Crystal & Space group & Case & Functional & Result \\
\hline
TiNbVBi & I4/mmm & +1% biaxial strain in the (100) plane, other dimensions held & r2SCAN+SOC & near-Fermi-level density of states (DOS, window half-width ≈ 0.2 eV) 0.722 states/eV per atom \\
Mg3TiIr4 & #123 & - & LAK & near-Fermi-level density of states (DOS, window half-width ≈ 0.2 eV) 0.366 states/eV per atom \\
CuAsSe & #164 & - & r2SCAN+SOC & near-Fermi-level density of states (DOS, window half-width ≈ 0.2 eV) 0.283 states/eV per atom \\
Ta3Hg & #223 & - & SCAN & near-Fermi-level density of states (DOS, window half-width ≈ 0.2 eV) 1.494 states/eV per atom \\
Pt2Ni2CuRu3 & #69 & (001) biaxial strain, ε = +1% & PBEsol & near-Fermi-level density of states (DOS, window half-width ≈ 0.2 eV) 1.567 states/eV per atom; total energy per atom referenced to zero strain 2.633 meV atom⁻¹; ⟨σ_∥⟩ (tension positive) 3.145 GPa \\
In3NAsSb & #156 & under uniaxial strain of -1% in the [1-100] direction & r2SCAN & near-Fermi-level density of states (DOS, window half-width ≈ 0.2 eV) 0.164 states/eV per atom; direction-averaged ρλ 67.24 10⁻¹⁶ Ω m²; total energy per atom referenced to zero strain 0.341 meV atom⁻¹; σ (uniaxial, tension positive) -0.467 GPa \\
ordered ScTe0.5S0.5 & #194 & (0001) biaxial strain, ε = -3.6% & PBEsol & near-Fermi-level density of states (DOS, window half-width ≈ 0.2 eV) 0.267 states/eV per atom; total energy per atom referenced to zero strain 25.00 meV atom⁻¹; ⟨σ_∥⟩ (tension positive) -5.674 GPa \\
ZrFe2Si2 & #139 & at the lattice parameters of GdFe2Si2 & WC & near-Fermi-level density of states (DOS, window half-width ≈ 0.2 eV) 0.756 states/eV per atom \\